Compound	Space group	Case	Functional	Remark	Computed bandgap [eV]	lab value
Mg<sub>3</sub>HgS<sub>2</sub>Se<sub>2</sub>	R3m	same cell size and shape as Cd<sub>3</sub>HgS<sub>2</sub>Se<sub>2</sub>	GW (G0W0 from r2SCAN)	-	2.10	-
MgTiF6	R-3	-	DFT (r2SCAN)	-	5.35	-
FePd6Ni2	Fmmm	+2.4% biaxial strain in the (001) plane, other dimensions held	DFT (r2SCAN)	-	0.00	-
MnGaGe	P4/nmm	biaxial ε<sub>∥</sub> = +1.2%, (001) plane	WC	-	0.00	-
C2H6Hg	P21/c	at 2 GPa	r2SCAN+D3(BJ)	-	4.22	-
Pb<sub>2</sub>HfTiO<sub>6</sub>	P4/mmm	ordered, space group P4/mmm, 67% unlike pairs	vdW-DF3-opt2	-	2.31	-
Cu<sub>2</sub>SiSe<sub>3</sub>	P2<sub>1</sub>/c	biaxial ε<sub>∥</sub> = -1.5%, (001) plane	hybrid DFT (HSE06)	doubtful: the k-points may have missed a band edge, or a crossing of bands	1.95	-
Sn<sub>4</sub>Ta<sub>4</sub>TeSe<sub>3</sub>	I4mm	-	AM05	-	0.00	-
3R-silver indium oxide	-	ε<sub>biax</sub> = -3% in the (11-20) plane, all other strains zero	hybrid DFT (HSE06)	-	1.83	unstrained AgInO2 (α, delafossite, R-3m): band gap 1.9 eV
La2YBiO4Te2	Amm2	-1% uniaxial strain along [010]	rSCAN	-	1.41	-
Ru<sub>4</sub>Pd<sub>4</sub>Ni	I4/mmm	-	r2SCAN+rVV10	-	0.00	-
BeCu<sub>2</sub>TiTe<sub>4</sub>	I-4	-	DFT (r2SCAN)	-	0.59	-